Simulation summary

| Formula | Space group | Case | Method | Remark | Result |
|---|---|---|---|---|---|
| β-Si3N4(0001) with 6.0 NH2 and 6.0 NH per nm² | - | band of the twist of NH2 bonded to Hf and Si (mixed with the rock of NH2 bonded to Hf and Si; the lower in wavenumber of 2 such; one mode per cell) at the reacting site after the step N-HfCl3* + NH3 → N-HfCl2(NH2)* + HCl (earlier: HfCl4 binds at N-H and loses Cl as HCl), 1.5 nm² cell | rev-vdW-DF2 | such values missed their lab check in r2SCAN+rVV10; the product may have lower forms | harm. freq. 926 1/cm |
| Ag cluster with 4 atoms on H-covered Si(111), at one H per top Si atom | - | most stable three-dimensional or standing geometry | r2SCAN+rVV10 | - | shortest intracluster Ag–Ag distance 2.60 angstrom; shortest distance to a surface H atom 1.81 angstrom; cluster charge by Bader (QTAIM) partitioning 0.04 e; Hirshfeld net spin population N↑ − N↓ of the cluster 0.0 μ_B; adhesion energy from a single-point free-cluster reference at the supported geometry (positive if bound) 1.38 eV |
| the gas-phase dissociative electron attachment e⁻ + WFCl2 → WCl2 + F⁻ | - | - | r2SCAN-D4//ωB97X-D3(BJ) | not checked against measurements; a ground state's spin is unsure | thermochemical threshold Eth(0 K) 2.52 eV |
| amorphous Al2O3 with 7.2 OH per nm² | - | reaction [C6H6N]* + MoCl5 → Cl* + [C6H6N]MoCl4 at a full inhibitor layer of aniline (bound by aniline + OH* → C6H6N* + H2O; 4.5 per nm²), less one molecule per cell,, 1.11 nm² cell, gas at 10 Pa | transition-state theory on HSE06-D3(BJ)//r2SCAN+rVV10 | not checked against measurements; from a constrained structure, not a true saddle; one patch of a glass that a learned potential made; the slab has a lower form; with estimated vibrations | log10 of the net rate per site in s⁻¹ at 250 °C, for this reaction in the absence of competing ones 3.4; log10 of the net rate per site in s⁻¹ at 400 °C, for this reaction in the absence of competing ones 2.2; log10 of the net rate per site in s⁻¹ at 550 °C, for this reaction in the absence of competing ones 1.4 |
| cubic In2O3 | - | Co atom occupying an In lattice site (Co_In), charge +1, spin 1/2, on the In site with 6 O at a mean 2.18 Å, about S6 symmetry, nucleus: In with 6 O at 2.14 to 2.23 Å, 6.35 Å from the atom with the most spin, mean of 6 alike | PBEsol on HSE06 geometries | - | quadrupolar coupling constant CQ of ¹¹⁵In -101 MHz; spin density integrated over the atom's Voronoi cell 0.000 electrons |
| gas-phase dissociation Mo(EtCp)(NO)⁺ → Mo(EtCp)⁺ (rearranged) + NO | - | - | ωB97M-V//ωB97X-D3(BJ) | not checked against measurements; spin-contaminated | ΔE_diss(0 K) 2.55 eV |
| elementary step SiFCH3* → CH3* + SiF* on Ni-terminated δ-phase Ni2Si(100) (b < a < c setting) | - | - | RPBE//rev-vdW-DF2 | not checked against measurements | ΔrE for separately adsorbed species 0.10 eV |
| one titanium atom on an unsupported 1H-MoS2 monolayer with two neighbouring sulfur vacancies on the upper side | - | - | RPBE on r2SCAN+rVV10 geometries | not checked against measurements; from below, a trap on the path costs more to leave | Eb(top→bottom) through the sheet, referenced to the landing site 3.21 eV; crossing barrier from the lower face to the upper face, with the landed adatom as initial state 1.21 eV |
| INT2 for aqueous H3PO4-assisted Si–N hydrolysis of the Si3N4 model cluster Si(NHSiH3)2F-NHSiH3 | - | 3 further explicit waters, etchant at 1 mol/L, associative path; at this point: adduct | B3LYP-D4/C-PCM | - | Si-N bond distance (bond to the leaving group) 1.719 angstrom; Si-O bond length (entering group) 1.810 angstrom; angle between the newly formed bond and the leaving-group bond 89 ° |
| gaseous NbO(OMe)2 | - | name: dimethoxooxoniobium | ωB97M-V without VV10//ωB97X-D3(BJ) | not checked against measurements | mean static electronic polarisability 12.4 Å3 |
| Ru-substituting Si at the [001] symmetric tilt Σ5 (310) grain boundary in CsCl-type RuAl | - | one segregated atom for every 0.84 nm² of boundary | DFT (r2SCAN) | not checked against measurements | solute binding energy at the most stable site relative to a substitutional site in bulk RuAl, negative if bound -1.66 eV |
| regular Ga-O bond near the a-Al2O3/a-InGa3Zn2O8 interface | - | 0.9 Å into the amorphous InGa3Zn2O8 from interface 2, total charge 0, reaction: Ga-O + H2O → Ga-OH + H-O | r2SCAN+rVV10 | one path at one site in one model; the reactants have a lower arrangement; not checked against measurements | initial-state energy, EIS, with the lone neutral site and H2O in the gas phase as the energy zero 0.44 eV |
| dissociation of adsorbed cyclo[C(C)CHCHCHCH] into cyclo[C(C)CCHCHCH]* and H* on Rh(211) | - | - | r2SCAN+rVV10//rev-vdW-DF2 | the same calculation in rev-vdW-DF2 missed its lab check; the slab's lower magnetic state isn't used | ETS − EIS, with the adsorbed reactant as initial state 0.72 eV |
| C1 W1 | P-6m2 | H interstitial (H_i), p(H2) = 1 bar, compound formation neglected | PBEsol on rescaled r2SCAN geometries | not checked against measurements | log10 of the hydrogen solubility (atoms per host atom) at 100 °C -12.7; log10 of the hydrogen solubility (atoms per host atom) at 400 °C -8.7; log10 of the hydrogen solubility (atoms per host atom) at 800 °C -6.9 |
| HfF4 on α-cristobalite SiO2(101) with 4.9 single silanols per nm² | - | intact molecule, surface coverage 0.61 nm^-2 | ωB97M-V//r2SCAN+rVV10 | the same calculation in r2SCAN+rVV10 missed its lab check | E_ads (negative for stable adsorption) -1.66 eV |
| interstitial H in amorphous In-Ga-Zn oxide (In:Ga:Zn = 3:2:1) | - | mean over sites | HSE06 (relaxed in HSE06) | a learned potential made the glass; not checked against measurements; some of its traps are shallow in r2SCAN, and may ionise in a larger cell | energy change from the hydride to a hydroxyl with two neighboring trapped electrons at charge -1 -0.48 eV |
| perovskite SrTiO3:Zr (1 Zr_Ti per 4 f.u.) | - | P4 phase in a (001) film epitaxially constrained to the SrVO3 lattice, referred to pseudocubic axes a ≤ b | r2SCAN+rVV10 | this method missed its lab check; for one orientation of the dopants; the cell is polar, so this may be a frozen ferroelectric's response; r2SCAN+rVV10 missed a lab check of how strain shifts anatase's soft mode; omits the quantum motion that keeps real SrTiO3 non-polar | ω_soft (E ∥ a) 150 1/cm; frequency of the b-polarised soft phonon 150 1/cm; soft-mode wavenumber along c 155 1/cm; a-axis soft-mode contribution normalized to the a-axis ionic dielectric constant 0.16; proportion of the ionic dielectric response along b arising from the soft phonon 0.16; soft-mode fraction of the ionic dielectric constant along c 0.42 |
| amorphous indium gallium zinc oxide with an atomic ratio of In:Ga:Zn = 1:3:2 | - | 36 Ga atoms, melt-quench model no. 4, without defects | HSE06 on r2SCAN geometries | such values missed their lab check; a learned potential made the glass | mean abs(C_Q) of Ga-71 over all sites 16.8 MHz; average magnitude of C_Q(⁷¹Ga) for the 30 Ga atoms bonded to 4 O 16.2 MHz; average magnitude of C_Q(⁷¹Ga) for the 6 Ga atoms bonded to 5 O 20.0 MHz |
| tetragonal (P42/nmc) Hf0.5Zr0.5O2 with Ba on 3.12% of the cation sites and compensating vacancies on 1.56% of the O sites | - | clamped to the polar phase's (111) plane at -2% biaxial strain, in its own lowest orientation, one quasi-random Zr16Hf15BaO63 cell | r2SCAN+rVV10 | this method missed its lab check; the tetragonal cell is distorted, and is tetragonal only on average | mean static dielectric constant at fixed strain 27.8; static ε^S33 in the film frame, fourfold axis at ~55° to the film normal 29.6; lowest principal clamped static permittivity ε^S 19.7; intermediate principal component of the static permittivity tensor (clamped) 29.7; largest principal low-frequency dielectric constant, clamped (fixed strain) 34.0 |
| clean (111) facet of Cu | - | reaction OctSH → C8H17S* + H* (by S-H scission; OctSH = 1-octanethiol), 1.48 nm² supercell | rev-vdW-DF2//r2SCAN+rVV10 | r2SCAN+rVV10 missed its lab check on barriers | activation barrier relative to the adsorbed state 0.55 eV; transition-state level, with the zero of energy at the separated reactants -0.74 eV |
| vacant O site in amorphous In–Ga oxide (In:Ga = 1:1) | - | 180-atom supercell, sample 5, EF at the CBM, referenced to ½O2 | DFT (r2SCAN) | a learned potential made the glass; not checked against measurements | defect formation energy at the lowest-energy site, q = +2 1.72 eV; defect formation energy at the lowest-energy site, q = 0 2.82 eV |
| reaction C2* → 2 C* on Mo(110) precovered with 10.7 O per nm² | - | surface cell area 1.12 nm² | rev-vdW-DF2 | this method missed its lab check on clean surfaces' barriers; the layer rearranges into a higher form than its reference, and a lower one may exist; the layer has a lower arrangement that the search missed | ETS − EIS, with the adsorbed reactant as initial state 0.69 eV |
| uncovered (0001) face of cobalt | - | C atom (bonded to H, O and C, and to Co of the surface) of intact adsorbed MeCHO, coverage 1.19 × 10¹⁴ cm⁻² | r2SCAN ΔSCF on r2SCAN+rVV10 geometries | not checked against measurements | core-level C 1s binding-energy shift (relative to C bonded to H, O and C in gaseous MeCHO, after adding the adsorbate-free surface's work function) -4.35 eV; initial-state part of the C 1s shift (relative to C bonded to H, O and C in gaseous MeCHO, after adding the adsorbate-free surface's work function) 0.46 eV; final-state (screening) part of the C 1s shift (relative to C bonded to H, O and C in gaseous MeCHO, after adding the adsorbate-free surface's work function) -4.81 eV |
| Al in place of one Co atom 4.3 Å below the Co/Si-terminated CoSi(100) surface | - | - | rev-vdW-DF2 | this method missed its lab check on pure metals; the clean slab may be magnetic | energy to replace one cobalt atom with aluminum, using solid aluminum and ferromagnetic solid cobalt as reservoirs 1.65 eV |